The (010) surface of PZT 50/50 (Pb2ZrTiO6) in No. 8 (terminated by a half layer of O over Pb2ZrTiO2, from the bulk band edges) was studied in r²SCAN, where its IP equals 6.4 eV. an Ag2CdSnS4(103) slab in No. 121 (terminated by S over Sn, from the bulk band edges) was studied in r²SCAN+rVV10, where its IP equals 5.8 eV. Within HSE, a cadmium tin phosphide chalcopyrite(101) slab (terminated by a half layer of P over Cd, P and Sn, from the bulk band edges) is found to have an IP of 5.0 eV. Within r²SCAN+rVV10, a C9H9ClCuN5(011) slab in No. 2 (terminated by H over H and CH, from the bulk band edges) is found to have an IP of 5.7 eV. The (100) surface of vanadium(V) oxide (V2O5) in No. 62 (terminated by O over VO2, from the bulk band edges) was studied in HSE, where its IP equals 9.6 eV. Within r²SCAN, the (001) surface of lithium tetrachlorogallate (LiGaCl4) in No. 14 (terminated by 2 Cl over Li, from the bulk band edges) is found to have an IP of 8.2 eV. an ordered In0.5Ga0.5Br2(010) slab in No. 13 (terminated by In over 2 Br and 4 Br, from the bulk band edges) was studied in HSE, where its IP equals 6.1 eV. Within r²SCAN, an Y3Mg2TiS8(0001) slab in No. 166 (terminated by a half layer of Ti over Mg, from the bulk band edges) is found to have an IP of 4.4 eV. Within HSE, a Sr2Ca(BO3)2(11-2) slab in No. 12 (terminated by O over SrO, from the bulk band edges) is found to have an IP of 5.7 eV. Within r²SCAN, the (10-11) surface of VFe4AlSi2 in R-3m (ending in Al over Fe, from the bulk band edges) is found to have an IP of 3.9 eV. Within HSE, a K2AgTaS4(010) slab in No. 70 (terminated by 2 S over K2AgTa, from the bulk band edges) is found to have an IP of 6.2 eV. Within r²SCAN, the (103) surface of niobium mononitride (NbN) in No. 109 (terminated by Nb over NbN, from the bulk band edges) is found to have an IP of 4.5 eV. an YTi2O5(111) slab in No. 59 (terminated by O over O, O and TiO, from the bulk band edges) was studied in r²SCAN, where its IP equals 3.1 eV. Within HSE, a Cu6Zn3Sn3Se4S8(010) slab in No. 8 (terminated by Cu6S6 over Zn3Sn3Se4S2, from the bulk band edges) is found to have an IP of 6.1 eV. Within HSE, the (10-1) surface of NH4V(NH3)O(PO4) in No. 4 (terminated by HO over N, from the bulk band edges) is found to have an IP of 6.6 eV. The (103) surface of yttrium sesquiselenide (Y2Se3) in No. 70 (terminated by Y2Se3 over Y2Se3, from the bulk band edges) was studied in r²SCAN+rVV10, where its IP equals 5.5 eV.